DFT results

cubic scandium trialuminide (Pm-3m), Ca diffusing by the vacancy mechanism, on Al's site, paired with a vacancy of Al, rich limits set by the pure elements or spontaneous vacancies, ignoring other compounds
functional: PBEsol on r2SCAN geometries
remark: the same calculation in r2SCAN missed its lab check; diffusion in real samples may be far faster
activation energy of diffusion with equilibrium vacancies, Al-rich: 2.46 eV
activation energy of diffusion with equilibrium vacancies, Sc-rich: 1.83 eV

cubic iridium (Fm-3m), Sb diffusing by the vacancy mechanism, on Ir's site, paired with a vacancy of Ir
functional: DFT (r2SCAN)
remark: this method missed its lab check on differences between solutes
intrinsic diffusion activation energy (equilibrium vacancies): 3.74 eV
diffusion activation energy at constant vacancy concentration: 2.08 eV

hexagonal hafnium diboride (P6/mmm), K diffusing by the vacancy mechanism, on Hf's site, paired with a vacancy of Hf, rich limits set by the pure elements or spontaneous vacancies, ignoring other compounds
functional: optB86b-vdW on r2SCAN geometries
remark: the same calculation in r2SCAN missed its lab check; may not be converged with the cell's size; diffusion in real samples may be far faster
activation energy of diffusion with equilibrium vacancies, Hf-rich: 10.60 eV
activation energy of diffusion with equilibrium vacancies, B-rich: 7.48 eV

orthorhombic dinickel silicide (Pnma), Mo diffusing by the vacancy mechanism, on Ni's site, paired with a vacancy of Ni, axes b < a < c, rich limits set by the pure elements or spontaneous vacancies, ignoring other compounds
functional: optB86b-vdW on r2SCAN geometries
remark: the same calculation in r2SCAN missed its lab check; diffusion in real samples may be far faster
activation energy of diffusion with equilibrium vacancies, Ni-rich: 2.81 eV
activation energy of diffusion with equilibrium vacancies, Si-rich: 2.00 eV